Simulation summary

* substrate-free HfO2 film 7 cation layers thick, cut parallel to the (011) plane of the non-polar Pbcn crystal, indexed with a = 4.9 Å, b = 5.7 Å, c = 5.2 Å, no adsorbates: r²SCAN+rVV10 (remark: not checked against measurements) mean Bader charge of the cations in cation layer 1, counted inward from the surface and averaged over the two faces 2.56 e, mean Bader charge of the cations in cation layer 2, counted inward from the surface and averaged over the two faces 2.63 e, mean Bader charge of the cations in cation layer 3, counted inward from the surface and averaged over the two faces 2.66 e, mean Bader charge of the cations in cation layer 4, counted inward from the surface and averaged over the two faces 2.66 e